Simulation summary

r2SCAN run on CaAsO2Cl (P21/m) finished: dNN(As–O) = 1.76 angstrom, dNN(Ca–O) = 2.34 angstrom, dNN(Ca–Cl) = 2.76 angstrom
r2SCAN run on tetragonal Y3Ru2Cu (P4/mmm) finished: dNN(Y–Ru) = 2.90 angstrom, dNN(Y–Cu) = 3.02 angstrom
r²SCAN+rVV10 run on monoclinic Li3NdPm2Te6 (C2/m) finished: dNN(Li–Te) = 3.05 angstrom, dNN(Pm–Te) = 3.14 angstrom, dNN(Nd–Te) = 3.16 angstrom
r2SCAN run on triclinic Sr4TiN4 (P-1) finished: dNN(Ti–N) = 1.95 angstrom, dNN(Sr–N) = 2.55 angstrom
r²SCAN+rVV10 run on monoclinic TlMg2In2Cl7 (C2/m) finished: dNN(Mg–Cl) = 2.45 angstrom, dNN(In–Cl) = 3.04 angstrom, dNN(Tl–Cl) = 3.45 angstrom
r2SCAN run on hexagonal Pd7B3 (P63mc) finished: dNN(Pd–B) = 2.11 angstrom
r2SCAN run on tetragonal Ca2PdAg (P4/mmm) finished: dNN(Ca–Pd) = 3.05 angstrom, dNN(Ca–Ag) = 3.18 angstrom
r2SCAN run on orthorhombic YIr2Ga5 (Immm) finished: dNN(Ir–Ga) = 2.41 angstrom, dNN(Y–Ir) = 3.15 angstrom